Simulation summary

## low-density non-crystalline InGaZnO4 (mass density 5.53 g/cm³), Zn atom (neighbours O at 1.94, 2.15 and 2.26 Å; H at 1.62 Å; nearest metal Zn at 2.80 Å; 1.34 Å from the defect) at an O vacancy holding one H (charge 0; as H on metal; the missing O was bonded to 1 In and 2 Zn; nearest metals Zn at 1.3 Å, Zn at 2.1 Å, In at 2.1 Å, Ga at 3.1 Å and Zn at 3.7 Å)
LAK on r2SCAN geometries results
remark: a learned potential made the glass; it may ionize in a larger cell; this form is never the stable one in HSE06
Ns↑ − Ns↓ in the atom's PAW sphere: 0.016 electrons
spin-up minus spin-down p occupancy of the atom's PAW sphere: 0.030 electrons
d-projected spin population within the atomic PAW sphere: 0.014 electrons

## amorphous SiO2 surface bearing 4.1 OH groups per nm², reaction O-H* + MoCl5 → O-MoCl4* + HCl at a full inhibitor layer of trimethoxy(propyl)silane (bound by Si(nPr)(OMe)3 + H* → SiC5H13O2* + CH4O; 2.8 per nm²), less one molecule per cell,, surface cell area 1.45 nm², p = 10 Pa
transition-state theory on HSE06-D3(BJ)//r2SCAN+rVV10 results
remark: not checked against measurements; one patch of a glass that a learned potential made; the slab has a lower form; with estimated vibrations
Arrhenius activation energy referenced to the adsorbed state at 400 °C: 1.06 eV
base-10 logarithm of the unimolecular rate constant from the adsorbed state in s⁻¹ at 400 °C: 5.2
log10 kr (reverse reaction, kr in s⁻¹) at 400 °C: 9.1
log10 of the reaction probability at 400 °C: -4.0